First-principles data

At the DFT-PBEsol level, As3Ge2PZn2 (P1, No. 1) (-1% uniaxial strain along [100]) shows a cell volume per atom of 21.7 Å^3/atom. According to SevenNet-l3i5+D3(BJ) (machine-learned potential), C2H3AuClN (P2_1/m, No. 11) has a cell volume per atom of 13.5 Å^3/atom. According to DFT-PBEsol, GdAgIn (P-62m) (on the lattice of GdCuIn) has a D(E) averaged from about 0.2 eV below to about 0.2 eV above E_F of 0.488 states/eV per atom, a spin polarization near the Fermi level of -6.93 % and a largest atomic spin magnetic moment of 6.824 μB. According to HSEsol, IrAlO4 (I41md) has a computed bandgap energy of 0.00 eV. According to HISS, NbTa (Pmm2, No. 25) has a cell volume per atom of 18.0 Å^3/atom. At the SevenNet-l3i5 (machine-learned potential) level, AlLaS3 (Pm-3m, No. 221) shows a formation energy from the elements of -1.43 eV atom⁻¹. At the DFT-r2SCAN level, Ge4Ni3Y2Zn (P-4m2, No. 115) (at 16 GPa) shows a D(E) averaged from about 0.2 eV below to about 0.2 eV above E_F of 0.299 states/eV per atom. At the DFT (LDA) level, Al2CuNi (P4/mmm, No. 123) shows a cell volume per atom of 11.9 Å^3/atom. At the DFT-HSE06 level, InNb2 (Cmcm, No. 63) shows a computed bandgap energy of 0.00 eV. At the MGGAC level, C8H6Se2 (P2_1/c, No. 14) shows a m_h* (harmonic average over directions) of 2.998 mₑ. At the DFT-r2SCAN level, AuCd2In2Ir (P4/mmm, No. 123) shows a cell volume per atom of 22.3 Å^3/atom. According to DFT-r2SCAN, Hf4Se (Pm-3m, No. 221) has a Voigt-Reuss-Hill Poisson ratio ν_VRH of 0.286, a polycrystalline longitudinal elastic wave velocity v_l of 4.276 km/s, a polycrystalline shear wave velocity of 2.339 km/s and a Debye temperature from elastic constants of 271.2 K. According to SevenNet-l3i5 (machine-learned potential), Cu3Nb2Ti4 (P-3m1, No. 164) (remark: without LO-TO splitting) has a highest phonon wavenumber at q = 0 (without LO–TO splitting) of 219 1/cm. According to DFT-r2SCAN, Nb2Rh3 (Immm, No. 71) has a cell volume per atom of 15.4 Å^3/atom. At the PET-OMat-S (machine-learned potential) level, HgCuBrI (P3m1) (remark: without LO-TO splitting) shows a highest phonon wavenumber at q = 0 (without LO–TO splitting) of 187 1/cm. According to DFT-HSE06, Ni2AuAl4 (R-3m) has a D(E) averaged from about 0.2 eV below to about 0.2 eV above E_F of 0.350 states/eV per atom. At the DFT-HSE06 level, CeCuHf2N4 (Cmcm, No. 63) (+2.4% biaxial strain in the (001) plane, other dimensions held) shows a D(E) averaged from about 0.4 eV below to about 0.4 eV above E_F of 0.094 states/eV per atom, a spin polarization near the Fermi level of 62.14 % and a largest atomic spin magnetic moment of 0.862 μB. At the DFT-r2SCAN level, Co2Mg3Y2 (C2/m, No. 12) shows a cell volume per atom of 20.5 Å^3/atom. At the HSE12s level, AsSb (P63/mmc) shows a D(E) averaged from about 0.2 eV below to about 0.2 eV above E_F of 0.402 states/eV per atom and a Fermi velocity averaged over the Fermi surface of 10.34 10⁵ m/s. At the DFT-PBEsol level, Pb4S2SeTe (R-3m, No. 166) (R-3m order with 20% unlike pairs) shows a cell volume per atom of 28.2 Å^3/atom. According to TPSSh, Cd3S6Te2Zn5 (P3m1, No. 156) has a computed lowest direct band-gap energy E_dir of 1.049 eV. According to DFT-r2SCAN, Al6HfSc2Zr3 (C2, No. 5) (Imm2 order with 33% unlike pairs) has a cell volume per atom of 19.1 Å^3/atom. According to TM, C22H12N2O2S (P-1, No. 2) (at 1 GPa) has a computed bandgap energy of 0.87 eV. According to WC, B6Hf2Ta (P6/mmm, No. 191) has a computed bandgap energy of 0.00 eV.